First-principles data

| Crystal | Space group | System | Theory | Result |
|---|---|---|---|---|
| InGaSe2 | P3m1 | - | PBE+D3(BJ) | a 3.897 Å; c 16.29 Å; mass density 5.309 g/cm^3; average distance from each atom to its closest neighbor 2.571 Å; average spacing between adjacent layers 8.145 Å |
| MgZn3O4 | P3m1 | Y_{Mg}, 1 of 4 replaced | r²SCAN | a 3.315 Å; c 10.35 Å; mean dopant-site bond length (CN = 4) 2.126 Å; lattice volume change on a per-atom basis 3.793 % |
| Zn7S4Se2Te | R3m | - | r²SCAN | a 3.941 Å; c 67.67 Å |
| InGaNAs | Pmm2 | Si_{As}, with 25% silicon and -2% equibiaxial strain parallel to (100) in the ordered crystal's frame | GGA-PBEsol | a 3.521 Å; lattice parameter b 3.776 Å; c 5.344 Å; mean dopant-site bond length (CN = 4) 2.417 Å; lattice volume change on a per-atom basis -2.879 % |
| Sr2SnTiO6 | P4/mmm | - | DFT-LDA | a 3.953 Å; c 7.875 Å; mass density 5.907 g/cm^3; average distance from each atom to its closest neighbor 2.104 Å; average distance from Sn to its 6 nearest neighbors 1.997 Å |
| PtAs | P63/mmc | Ge substituting for As, 12.5% Ge | r²SCAN | a 3.866 Å; c 5.473 Å; mean dopant-site bond length (CN = 6) 2.577 Å; lattice volume change on a per-atom basis -0.416 % |
| Ge3Si3C2 | P3m1 | - | GGA-PBEsol | a 3.385 Å; c 12.26 Å |
| InSn | P4/mmm | - | GGA-PBE | a 3.195 Å; c 5.476 Å; mass density 6.938 g/cm^3; average distance from each atom to its closest neighbor 3.195 Å; shortest interatomic distance 3.195 Å |